Simulation summary

crystal	system	theory	result
gaseous Ga(C5Me5)Me2	name: dimethyl(pentamethylcyclopentadienyl)gallium	ωB97M-V//ωB97X-D3(BJ)	E(cation, rearranged minimum) − E(cation, neutral geometry) -0.51 eV
gaseous SH(NEtMe)	name: (ethylmethylamido)hydridosulfur	ωB97M-V//ωB97X-D3(BJ)	E(cation, optimized) − E(cation, neutral geometry) -1.33 eV
gaseous RhOI2	name: diiodooxorhodium	ωB97M-V//ωB97X-D3(BJ)	E(cation, rearranged minimum) − E(cation, neutral geometry) -0.37 eV
gaseous Li(allyl)	name: (allyl)lithium	ωB97M-V//ωB97X-D3(BJ)	E(cation, optimized) − E(cation, neutral geometry) -0.39 eV